DFT-LDA run on CrF6InSn [P3] finished: largest local magnetic moment (spin contribution) = 2.364 Bohr magnetons